DFT results

Formula	System	Theory	Remark	Result
freestanding (011)-oriented monoclinic Hf0.5Zr0.5O2 (P21/c) thin film with a thickness of 8 cation layers	layer-by-layer Hf/Zr alternation, 1 O-to-NH substitution(s) per surface in a 38 Å² cell	r2SCAN+rVV10	not checked against measurements; sensitive to the arrangement of H	cation layer 7 effective coordination number (layers numbered from the higher-vacuum-level side) 6.3; cation layer 8 effective coordination number (layers numbered from the higher-vacuum-level side) 5.2
isolated slab with 10 metal-atom layers built from bulk ferroelectric Pca21 ZrO2 in the (101) orientation	polar c axis, bare surfaces, positive and negative faces defined by the polarization before relaxation	r2SCAN+rVV10	not checked against measurements; the film left that phase as it relaxed, and what it became depends on the search	cation layer 7 effective coordination number (layers numbered from the +P face) 6.8; cation layer 8 effective coordination number (layers numbered from the +P face) 6.8; cation layer 9 effective coordination number (layers numbered from the +P face) 6.6; cation layer 10 effective coordination number (layers numbered from the +P face) 5.2
isolated slab with 12 metal-atom layers built from bulk ferroelectric Pca21 HfO2 in the (011) orientation	polar along c, added OH⁻/H⁺ ion pairs at 1 per 37 Å² cell, anion on the positive face and cation on the negative	r2SCAN+rVV10	not checked against measurements	cation layer 7 effective coordination number (layers numbered from the +P face) 6.8; cation layer 8 effective coordination number (layers numbered from the +P face) 6.8; cation layer 9 effective coordination number (layers numbered from the +P face) 6.8; cation layer 10 effective coordination number (layers numbered from the +P face) 6.7; cation layer 11 effective coordination number (layers numbered from the +P face) 6.9; cation layer 12 effective coordination number (layers numbered from the +P face) 5.3